Computed values

PBEsol+SOC gives Al₂CuGeO₆ (#164) a magnetic moment per atom of 0.11 μ_B/atom.
CHGNet 0.3.0 (machine-learned potential) gives TiHf2VO8 (C222) a mean atomic volume of 12.9 Å³/atom.
HSE06 predicts that Ni₂Pd₄Ti₂B (#139) (remark: doubtful) has a ΔE_f of -0.45 eV atom⁻¹.
r2SCAN predicts that PtPd₂Ti₃Ge₂Si (#38) has a cell parameter a of 3.709 Å, a b of 11.36 Å, a lattice constant c of 6.524 Å, a ρ_calc of 8.756 g/cm3 and an average nearest-neighbour interatomic distance of 2.547 Å.